## LiLa12Sn2VO24 (No. 146)
r²SCAN results
formation energy from the elements: -3.22 eV per atom

## ScAsO3 (P6322)
HSE06 results
theoretical VBM–CBM gap: 4.14 eV

## TlV4Se4S4 (Cm), (11-1) surface
r²SCAN results
specific surface energy: 0.23 J m-2

## Ir19Al17Si25 (No. 119)
r²SCAN results
bulk modulus B0: 184 GPa

## Mg14Rh6IrCu21 (No. 148)
r²SCAN results
net magnetization: 0.00 μ_B/atom

## Ta4VW2Sn2 (No. 139)
r²SCAN results
atomic volume: 18.0 Å^3/atom

## NaHf5Zr4Al6C12Bi2 (No. 164)
r²SCAN results
ρ: 8.01 g/cm3
E_coh: 6.47 eV per atom
electronic DOS g(EF): 0.18 per eV per atom

## AuGaTe2 (No. 26)
HSE06 results
formation energy from the elements: -0.31 eV per atom

## WNiPd (No. 59), (001) surface plane, no spin
r²SCAN results
work function Φ: 5.05 eV

## Pd3B2 (Ia-3)
r²SCAN results
net magnetization: 0.00 μ_B/atom

## Cu3Cd2Zn2Al3Te8Se2 (No. 1)
r²SCAN results
ρ: 5.39 g/cm3
energy relative to the most stable decomposition products: 29 meV/atom
E_coh: 3.06 eV per atom

## TbYSb2 (No. 166)
r2SCAN+rVV10 results
ρ: 6.88 g/cm3
energy relative to the most stable decomposition products: 0 meV/atom
electronic DOS g(EF): 0.11 per eV per atom